Calculated properties

Crystal  Space group  Case  Functional  Remark  Result
pristine monoclinic HfO₂(1̄11)  -  C atom (bonded to 2 H, N and C, and to Hf of the surface) of intact adsorbed Hf(NEtMe)4, coverage 0.76 per nm²  PBEsol ΔSCF on r2SCAN+rVV10 geometries  its lab check passed, but had no case like this  C 1s XPS binding energy referred to the vacuum level of the surface before adsorption and calibrated to a single measured peak 290.85 eV
Dy-substituted polar orthorhombic ZrO₂ with Dy on 6.25% of cation sites and 1.56% of the O sites vacant to compensate it  -  stress-free, one quasi-random Zr30Dy2O63 cell, uniform polarization reversal with oxygen crossing the cation planes, through Pbcm  LDA  the same calculation in r2SCAN+rVV10 missed its lab check; real films switch at far lower fields  homogeneous-switching coercive field from the path's steepest slope, forward 16.0 MV/cm; E_c,int from the path's maximum slope, backward direction 14.7 MV/cm
bare C54-TiSi2(001)  -  surface Si atom (bonded to 2 Si and 4 Ti, and to Si of the adsorbate; 0.2 Å below the adsorbate-free surface's top heavy atom) beside intact adsorbed trisilylamine, coverage 0.64 per nm²  r2SCAN on r2SCAN+rVV10 geometries  the thin slab distorts; the surface is metastable, as it has a lower form; at best metastable, as a reacted form is lower; a bond of the surface opens  ground-state Bader charge of Si -0.61 e; Bader atomic charge q(Si) in the core-hole final state, hole charge counted -1.30 e
the reaction CoCp(CO)* → Co(Cp)* + CO* on Al/Co-terminated CoAl(110)  -  -  harmonic transition-state theory on RPBE//rev-vdW-DF2  may include the slab's own magnetism  log10 of the reverse rate constant in s⁻¹ at 300 °C, per site at unit coverages 5.0
bare Ru(0001)  -  inhibitor layer of 1,3-dimethylimidazol-2-ylidene (bound by IMe → C5H7N2* + ½ H2), 1.57 nm² cell  RPBE//r2SCAN+rVV10  r2SCAN+rVV10 missed its lab check on layers' densities and losses; its electronic state is in doubt  ΔE_rxn per added molecule, 3.8 → 4.4 nm⁻² 3.35 eV
the Σ3 (11-1)/(-1-15)[1-10] asymmetric tilt grain boundary in fcc Cu  -  -  RPBE  not checked against measurements; a lower structure may exist  work of separation into two free surfaces 1.90 J/m2
C₂H₄ on the (111) surface of iridium precovered with 3.9 iodine atoms per nm²  -  1.03 nm² cell  optB88-vdW//rev-vdW-DF2  the same calculation in rev-vdW-DF2 missed its lab check on clean surfaces  E_ads (negative if bound) -1.18 eV; weakening of adsorption relative to the clean surface (positive if weaker) 0.17 eV
amorphous multicomponent oxide with In, Ga and Zn cations in a mole ratio of 3:2:1  -  H atom (of a hydroxyl; nearest O at 0.972 and 2.04 Å; its O has Ga at 1.88 Å (which has 5 O), In at 2.42 Å (5 O)) at interstitial H (charge -1; as a hydroxyl; nearest metals Ga at 2.4 Å, In at 2.8 Å, In at 2.9 Å, In at 3.1 Å and Ga at 3.1 Å)  LAK on r2SCAN geometries  such values missed their lab check, which had only other elements; a learned potential made the glass; metals trap two of the electrons, and in HSE06 such forms are almost never as stable as charge +1; includes a lasting rearrangement of the glass  ²H C_Q 0.276 MHz; η (EFG) 0.03
F-covered SiO₂(0001) (α-quartz, 9.7 F/nm²)  -  etch step (*O)SiF3 + HCl(g) → *OH + SiClF3(g) (HCl breaking the last Si-O back bond; once the site has reacted with 1 HF), 1.44 nm² cell  HSE06-D3(BJ)//r2SCAN+rVV10 with a CCSD(T) cluster correction  r2SCAN+rVV10 missed its lab check on barriers; a higher saddle may lie on the way  activation energy from the adsorbed state 1.93 eV; transition-state energy relative to the separated reactants 1.73 eV; E_a,rev (from adsorbed products) 1.66 eV; overall energy barrier (largest increase from any state to a subsequent one, including desorption) 1.93 eV
tungsten disilicide (WSi₂)  -  (2 1 -3) surface, C11b structure, unreconstructed, vicinal to (110)  RPBE on rescaled PBEsol geometries  not checked against measurements  surface energy γ 2.31 J/m2
CH₂CHCH₂/Mo(111) adsorption system  -  -  rev-vdW-DF2  -  d_min(C–Mo), adsorbate C to surface Mo 2.19 angstrom; longest carbon-hydrogen bond length in the adsorbate 1.12 angstrom; maximum C–C bond distance in the adsorbate 1.47 angstrom
amorphous multicomponent oxide with In, Ga and Zn cations in a mole ratio of 2:1:2  -  O atom (bonded to 2 In and 1 Ga; to 2 In, 1 Ga and 1 Zn without the defect; 2.34 Å from the defect) at an O vacancy holding one H (charge -1; as H on metal; the missing O was bonded to 2 In, 1 Ga and 1 Zn; nearest metals Zn at 1.9 Å, In at 2.0 Å, In at 2.5 Å, Ga at 2.6 Å and Zn at 3.2 Å)  LAK on r2SCAN geometries  such values missed their lab check; a learned potential made the glass; metals trap two of the electrons, and in HSE06 such forms are almost never as stable as charge +1  ¹⁷O quadrupolar coupling constant C_Q 4.23 MHz
β-silicon carbide  -  iridium incorporated on the silicon sublattice, charge +1, no free-carrier scattering, 1e20 defects/cm³  PBEsol (partly with r2SCAN force constants) + T-matrix and Boltzmann transport  the same calculation in r2SCAN missed its lab check on dopants that give free carriers; the defect's scattering is probably a little low; from a small supercell, whose images affect the defect strongly  lattice thermal conductivity κ_L at 300 K for a boundary mean free path of 20 nm 29.9 W m-1 K-1; lattice thermal conductivity κ_L at 300 K for a boundary mean free path of 100 nm 65.5 W m-1 K-1; lattice thermal conductivity κ_L at 300 K for a boundary mean free path of 1000 nm 101 W m-1 K-1
SiH₃SiH₂ adsorbed on Si-terminated TaSi₂(101̄2) precovered with 6.5 I per nm²  -  1.53 nm² cell  rev-vdW-DF2  this method missed its lab check on clean surfaces; the surface itself rearranges; an adsorbed state may be short-lived; the search may have missed a lower arrangement of the layer  formation energy with SiH₄(g) and H₂(g) as reference states 0.62 eV; weakening of adsorption relative to the clean surface (positive if weaker) 2.02 eV
diamond cubic silicon  Fd3̄m  fluorine interstitial defect adjacent to substitutional gold, charge -1, spin 1/2, about Cs symmetry, nucleus: Si with 3 Si at 2.31 to 2.33 Å and 1 Au at 2.34 Å, 4.03 Å from the atom with the most spin, mean of 2 alike  HSE06  sensitive to the k-mesh; the isotropic part lacks core polarization  ²⁹Si a_iso -6.95 MHz; anisotropic ²⁹Si hyperfine constant b (A∥ = a + 2b) -6.29 MHz
gas-phase reaction In(OMe) → InH + HCHO  -  -  PBE0-D3(BJ)  not checked against measurements  298 K reaction enthalpy 191.6 kJ/mol; entropy change of the reaction at 298 K and 1 bar 120 J/(mol K)
4-layer stack of InSe in AbbA BccB AbbA BccB stacking  -  sites lettered from the bottom, anions in capitals, doped by two symmetric gates, carriers at 300 K, atoms held fixed  LDA  not checked against measurements; rough if the carriers fill a light pocket  electron chemical potential referenced to the valence band maximum (VBM) at a hole density p_2D = 3×10¹³ cm⁻² 9 meV; electron chemical potential referenced to the valence band maximum (VBM) at a hole density p_2D = 1×10¹³ cm⁻² 45 meV; electron chemical potential referenced to the valence band maximum (VBM) at a hole density p_2D = 0.3×10¹³ cm⁻² 79 meV; E_F − E_CBM at an electron doping of 0.3×10¹³ cm⁻² 78 meV; E_F − E_CBM at an electron doping of 1×10¹³ cm⁻² 163 meV; E_F − E_CBM at an electron doping of 3×10¹³ cm⁻² 430 meV
O-site N in amorphous In-Zn mixed oxide ([In]:[Zn] = 1:5)  -  at an O site originally bonded to Zn at 1.96 Å, Zn at 1.98 Å, Zn at 2.00 Å, In at 2.23 Å, Fermi level at the conduction band minimum, against ½N2 and ½O2  r2SCAN  a learned potential made the glass; not checked against measurements, and a related check on crystals missed; one site in one model; the holes would rather be in the valence band  energy required to form the defect in charge state +1 5.35 eV
wurtzite GaN with Sc on 16.7% of the cation sites  -  (0001) film at -1% biaxial strain, one quasi-random Ga40Sc8N48 cell  r2SCAN+rVV10  -  cell volume per cation 23.25 Å3; c/a 1.634; internal parameter u averaged over the cell 0.3771; average biaxial film stress σ_f (compressive negative) -3.9 GPa
Si0.5Ge0.5(100)-(2×1), with one F on each dimer atom  -  etch step (*Ge)2(*SiF)GeF + HF(g) → (*Ge)2GeF2 + *SiHF (HF breaking the Ge-Si dimer bond), 1.22 nm² cell  HSE06-D3(BJ)//r2SCAN+rVV10  not checked against measurements; one random arrangement of the alloy  ΔE_ads before reaction (negative if bound) -0.33 eV; E(product) − E(separated reactants) -0.64 eV
SiO₂ on strained Si₀.₅Ge₀.₅(001), lattice-matched in-plane to Si  -  Si dangling bond (backed by two Si and one Ge, a centre of the Pb family) near the interface, 0.9 Å into the Si0.5Ge0.5 from interface 1, total charge 0, reaction: Si• + H2 → Si-H + H  HISS + transition-state theory with a kT/h prefactor  one path at one site in one model; the released atom ends up bonded, not free; the reactants have a lower arrangement; the same calculation in HSE06 missed its lab check  log10 k_f (k_f in s⁻¹, ZPE-corrected) at 125 °C 1.1; log10 k_f (k_f in s⁻¹, ZPE-corrected) at 400 °C 6.1
the reaction Ni(iPr-amd)2* → Ni(CH3CH(CH2)NC(CH3)NCH(CH3)CH3)(iPr-amd)* + H* on Al/Ni-terminated NiAl(110) precovered with 2.4 CH3 per nm²  -  1.64 nm² cell, iPr-amd: N,N'-diisopropylacetamidinate  RPBE//rev-vdW-DF2  the clean surface was searched harder than the layer; it binds differently on the clean surface  TS energy shift, covered minus clean surface, gas-referenced 0.85 eV
gaseous TiHCl3  -  name: trichlorohydridotitanium  binary-encounter-Bethe (BEB) theory on Hartree-Fock orbitals with an ωB97M-V threshold  not checked against measurements; Hartree-Fock's electronic state may differ from DFT's  Maxwellian EII rate coefficient at kT_e = 2 eV 1.3e-16 m³/s; Maxwellian EII rate coefficient at kT_e = 3 eV 1.5e-15 m³/s; Maxwellian EII rate coefficient at kT_e = 5 eV 1.3e-14 m³/s; Maxwellian EII rate coefficient at kT_e = 10 eV 7.8e-14 m³/s
a regular In-O bond near the interface of amorphous Al2O3 on amorphous In3GaZn2O8  -  1.7 Å into the amorphous In3GaZn2O8 from interface 1, total charge 0, reaction: In-O + H2 → In-H + H-O  RPBE  one path at one site in one model; may include a change elsewhere in the stack; the end is hardly a minimum; no saddle lies above both ends; not checked against measurements  reverse barrier 0.00 eV